{"compound": "SiF3N(CH3)2* → SiF2N(CH3)2* + F* on the Ni/Si-terminated NiSi(010) surface (lattice parameters b < a < c)", "method": "RPBE//rev-vdW-DF2", "remark": "not checked against measurements", "ΔE_rxn (species adsorbed separately) [eV]": -0.98}